Calculated properties

Task: estimate the TPSSh result for CuPF₆ (space group Fm3̄m, #225).
Answer: calculated E_gap 2.06 eV

Task: estimate the HSE12s result for WZnAl2 (space group Fmmm).
Answer: calculated E_gap 0.00 eV